According to DFT-r2SCAN, RhCdSn (P4/nmm) has a net magnetization of 0.00 μB/atom.
According to DFT-r2SCAN, Cr8AlGe2C4 (P-6m2, hexagonal) has a net magnetization of 0.15 μB/atom.
At the DFT-r2SCAN level, MnTiO4 (Cmmm, orthorhombic) shows a net magnetization of 0.00 μB/atom.
At the r2SCAN+U+rVV10 level, YCu2O4 (C2/c, monoclinic) shows a net magnetization of 0.00 μB/atom.
At the DFT-r2SCAN level, SrNd2Ga2O7 (Cc, monoclinic) (remark: 4f moments left out) shows a net magnetization of 0.00 μB/atom.
According to r2SCAN+rVV10, CsBiO2 (R-3, rhombohedral) has a net magnetization of 0.00 μB/atom.
According to r2SCAN+rVV10, LaBi5O9 (Cm, monoclinic) has a net magnetization of 0.00 μB/atom.
At the DFT-HSE06 level, Mg2CdS3 (Cmc21, orthorhombic) shows a net magnetization of 0.00 μB/atom.
According to DFT-r2SCAN, SrCaBN2F (Pnma) has a net magnetization of 0.00 μB/atom.
According to DFT-r2SCAN, Y12ScMg45 (R3m, rhombohedral) has a net magnetization of 0.00 μB/atom.
According to SCAN, Cu4Al4TeS7 (P1, triclinic) has a net magnetization of 0.00 μB/atom.
At the DFT-PBEsol level, Li2TiTaAl4 (P4/mmm, tetragonal) shows a net magnetization of 0.00 μB/atom.
At the DFT-r2SCAN level, PbBi6O8(SO4)3 (P-1, triclinic) shows a net magnetization of 0.00 μB/atom.
According to DFT-r2SCAN, In2Si2O7 (C2/m, monoclinic) has a net magnetization of 0.00 μB/atom.
At the r2SCAN+rVV10 level, Hg2CdTe2Se (Cmc21) shows a net magnetization of 0.00 μB/atom.
According to DFT-PBEsol, LaInPo (P4/nmm, tetragonal) has a net magnetization of 0.00 μB/atom.
At the r2SCAN+rVV10 level, Ag2AuIn3O6 (C2/m, monoclinic) shows a net magnetization of 0.00 μB/atom.
According to DFT-r2SCAN, CsSc4Se6 (Pmm2) has a net magnetization of 0.00 μB/atom.
According to DFT-r2SCAN, Hg2Ga2S5 (C2) has a net magnetization of 0.00 μB/atom.
According to r2SCAN+rVV10, BeSnP2 (P-4m2, tetragonal) has a net magnetization of 0.00 μB/atom.
At the r2SCAN+U level, ZnNi4O5 (C2/m, monoclinic) shows a net magnetization of 0.00 μB/atom.
According to DFT-HSE06, Al2SeS (R3m) has a net magnetization of 0.00 μB/atom.
At the DFT-r2SCAN level, RbBaPtAu2 (Cmcm, orthorhombic) shows a net magnetization of 0.00 μB/atom.
According to DFT-HSE06, RbTlMgSnO4 (R3c, rhombohedral) has a net magnetization of 0.00 μB/atom.
According to DFT-HSE06, NaGdNiWO6 (P21) has a net magnetization of 0.00 μB/atom.
According to DFT-r2SCAN, BeB2C2 (P-421m) has a net magnetization of 0.00 μB/atom.
According to DFT-r2SCAN, Ba4LaBiSe4 (I4/m, tetragonal) has a net magnetization of 0.00 μB/atom.
According to r2SCAN+rVV10, Li2BeMo2Si3N8 (P63/mmc) has a net magnetization of 0.00 μB/atom.
At the DFT-PBEsol level, CaSc2O4 (Fd-3m, cubic) shows a net magnetization of 0.00 μB/atom.
At the DFT-r2SCAN level, NaTa11B4Bi2 (Pmmm, orthorhombic) shows a net magnetization of 0.00 μB/atom.
At the r2SCANh level, NaLa7Ta7IO32 (P1, triclinic) shows a net magnetization of 0.00 μB/atom.
According to DFT-r2SCAN, L12 MgAg3 has a net magnetization of 0.00 μB/atom.